{"formula": "inverse Heusler Mn2CoGa", "sg": "F-43m", "case": "(110) surface, 6.0 Å film", "xc": "N12", "remark": "doubtful: it includes the strain energy of another functional's geometry", "surface energy [J/m2]": 2.64}
{"formula": "intermetallic NbIr(001) surface", "sg": "#11", "case": "19.5 Å thick layer", "xc": "optPBE-vdW", "remark": "doubtful: it includes the strain energy of another functional's geometry", "surface energy [J/m2]": 2.32}